DFT results

PET-OMAD-S (machine-learned potential) predicts that ordered Mg0.5Hg0.5Te in P-4m2, tetragonal has a formation energy referenced to the F-43m phases of HgTe and MgTe of 13.63 meV/atom.